DFT results

Within r²SCAN+rVV10, Mo(CO)6 adsorbed on Mo(110), with half a layer of O in threefold hollows (2×1) (1.12 nm² cell) is found to have a shortest adsorbate–surface C–Mo distance (C of the adsorbate, Mo of the surface) of 1.99 Å, a shortest adsorbate–surface O–Mo distance (O of the adsorbate, Mo of the surface) of 2.22 Å, a maximum relative elongation of the molecule's Mo–C bonds on adsorption of 15 % and a net molecular charge in the adsorbed state (Bader partitioning) of -0.84 e.